Simulation summary

N12 predicts that a neutral Cu-on-Ni antisite defect (Cu_Ni) (next to 2 Cu and 10 Ni) in Cu3 Ni8 (C2/m) (33-atom host supercell, Ni-rich regime) (remark: doubtful: it includes the strain energy of another functional's geometry) has a defect formation enthalpy ΔHf of -0.1 eV. PET-OMAD-S (machine-learned potential) gives Ga2 Mo1 Ti3 (Cmmm) a K0 of 139 GPa. r²SCAN+D3(BJ) gives a sheet of AsSe2 (C2/m) (5 layers) an electron effective mass of 0.21 m_e. DFT (PBEsol) gives the (11-20) surface plane of tin carbide (R-3m) (thickness t = 5.3 Å) a work function of 4.0 eV. DFT (PBEsol) gives the (11-20) surface of ZnSiO3 (R3m) (9.4 Å film) a calculated E_gap of 2.6 eV. hybrid DFT (HSE06) predicts that a Li-for-Pt substitution (Li_Pt) in fluorite-type platinum dialuminide (substitution level 1/16) (remark: doubtful) has a substitutional energy of 3.6 eV. rMS-RPBEl gives a neutral vacancy on the Se sublattice (v_Se) (site 2 of 4) in Mo3 Se8 V1 (Pmm2) (24 atoms/cell) a spin polarisation near the Fermi level of -9.16 %, a net spin magnetic moment per cell of 1.74 μB and a maximum site-projected spin moment of 1.169 μB. hybrid DFT (HSE06) predicts that WMoSi3C5 (R3m) has a density of states within about 0.4 eV of the Fermi energy of 0.270 states/eV per atom.